Compound & Case & Theory & Position of the reacted slab's lowest empty electronic state relative to E_vac after release of any product gas [eV] \\
\hline
β-Si3N4(0001) slab with 6.0 NH2 and 6.0 NH surface sites per nm² & reaction N-SiH2(NHtBu)* + NH2 → N-SiH(NHtBu)* + NH3 (hydrogen abstraction by a radical; following N-H* + SiH2(NHtBu)2 → N-SiH2(NHtBu)* + tBuNH2; the grafted Si is bonded to one NH of the surface), 1.50 nm² cell & HSE06-D3(BJ)//r2SCAN+rVV10 & -1.64 \\